r2SCAN+rVV10 gives the band of the O-H stretch of weakly hydrogen-bonded OH bonded to In and Si (one mode per cell) at the reacting site after the step O-SiMe3* + InMe3 → O-InMe2* + SiMe4 (earlier: SiMe3(NMe2) binds at O-H and loses NMe2 as HNMe2) on alpha-cristobalite SiO2 (101) surface carrying 4.9 × 10¹⁴ single silanols/cm² (1.6 nm² cell) (remark: such values missed their lab check in r2SCAN+rVV10; the product may have lower forms; rough for a hydrogen-bonded group) an anharmonic wavenumber (Morse estimate) of 3399 cm-1.
r2SCAN+rVV10 predicts that the band of the antisymmetric N-H stretch of weakly hydrogen-bonded NH2 bonded to Si (one mode per cell) at the reacting site after the step Ru(chd)(CO)3 → Ru(chd)(CO)2* + CO (chd = 1,3-cyclohexadiene) on β-Si3N4(0001) covered with NH2 (6.0 nm⁻²) and NH (6.0 nm⁻²) (1.5 nm² cell) (remark: such values missed their lab check in r2SCAN+rVV10; the product may have lower forms; rough for a hydrogen-bonded group) has an anharmonic wavenumber (Morse estimate) of 3463 cm-1.
r2SCAN+rVV10 predicts that the band of the O-H stretch of hydrogen-bonded OH bonded to three La (one mode per cell) at the reacting site after the step O-H* + MoO2Cl2 → O-MoO2Cl* + HCl on hydroxylated hexagonal La2O3(0001) surface with 10.0 OH/nm² (1.2 nm² cell) (remark: such values missed their lab check in r2SCAN+rVV10; one of several forms of this termination; the product may have lower forms; rough for a hydrogen-bonded group) has an anharmonic wavenumber (Morse estimate) of 3550 cm-1.
r2SCAN+rVV10 gives the band of the free S-H stretch of hydrogen-bonded SH2 bonded to Zn (one mode per cell) at the reacting site before the step S-H* + HfCl4 → S-HfCl3* + HCl on zinc-blende ZnS(110) slab bearing two intact H2S, one SH and one H for every three surface Zn atoms (1.2 nm² cell) (remark: rough for a hydrogen-bonded group) an anharmonic wavenumber (Morse estimate) of 2537 cm-1.
r2SCAN+rVV10 predicts that the band of the symmetric N-H stretch of weakly hydrogen-bonded NH2 bonded to Ga and Hf (one mode per cell) at the reacting site after the step N-H* + HfCl4 → N-HfCl3* + HCl on GaN(10-10), with one NH2 on each top Ga and one H on each top N (1.0 nm² cell) (remark: the product may have lower forms; rough for a hydrogen-bonded group) has an anharmonic wavenumber (Morse estimate) of 3234 cm-1.
r2SCAN+rVV10 gives the band of the O-H stretch of hydrogen-bonded OH bonded to Si (7 modes per cell) at the reacting site before the step O-H* + Hf(NMe2)4 → O-Hf(NMe2)3* + HNMe2 on 4H-SiC(0001), with one OH on each top Si atom (1.0 nm² cell) (remark: an idealized termination; rough for a hydrogen-bonded group) an anharmonic wavenumber (Morse estimate) of 3444 cm-1.
r2SCAN+rVV10 predicts that the band of the symmetric N-H stretch of weakly hydrogen-bonded NH2 bonded to Al (2 modes per cell) at the reacting site before the step N-H* + N-Hf(NH2)3* → (N)2Hf(NH2)2* + NH3 (earlier: HfCl4 binds at N-H and loses Cl as HCl, then NH3 replaces the grafted group's Cl with NH2, releasing HCl (three times)) on NH2/H-terminated AlN(10-10) (one NH2 on each surface Al, one H on each surface N) (0.9 nm² cell) (remark: rough for a hydrogen-bonded group) has an anharmonic wavenumber (Morse estimate) of 3294 cm-1.
r2SCAN+rVV10 gives the band of the O-H stretch of weakly hydrogen-bonded OH bonded to Ga (one mode per cell) at the reacting site before the step O-H* + Si(OEt)4 → O-Si(OEt)3* + EtOH on amorphous InGaZnO4 with 6.9 OH per nm² (1.2 nm² cell) (remark: such values missed their lab check in r2SCAN+rVV10; one small patch, and a learned potential made the glass; rough for a hydrogen-bonded group) an anharmonic wavenumber (Morse estimate) of 3491 cm-1.